Calculated properties

Crystal & System & Theory & Remark & Result \\
\hline
thermal ALD of CoSi2 on Si-terminated CoSi2(111) from Co(CH2CHCH2)(CO)3, then SiH3N(CH3)2 & doses: 10 Pa for 2 s then 100 Pa for 10 s, with 5 s purges & a mean-field microkinetic model on optB88-vdW//rev-vdW-DF2 (worse than guessing on published processes) & this model missed its lab check; growth from the precursor alone may be false; the model has no sink for the precursor's carbon, so any that stays limits growth; self-limited growth, with solid C favoured & net Co GPC at 300 °C 0.76 atoms/nm²; net Si GPC at 300 °C 1.5 atoms/nm² \\
thermal ALD cycle Co(CO)₃(NO) → purge → SiH₄ → purge → H₂ → purge for CoSi on the Co/Si-terminated (100) surface of CoSi & doses: 10 Pa for 2 s then 100 Pa for 10 s then 100 Pa for 10 s, with 5 s purges & a mean-field microkinetic model on rev-vdW-DF2 (worse than guessing on published processes) & this model missed its lab check; growth from the precursor alone may be false; the model has no sink for the precursor's carbon, so any that stays limits growth; saturation is unsure, as dense layers rebuild the surface; unlimited, CVD-like growth from an endless supply of gas, off the film's composition, with solid SiO2 favoured; the amount may depend on the film's assumed reach & net Co GPC at 300 °C 34 atoms/nm²; net Si GPC at 300 °C 69 atoms/nm²; net Co GPC at 400 °C 34 atoms/nm²; net Si GPC at 400 °C 67 atoms/nm² \\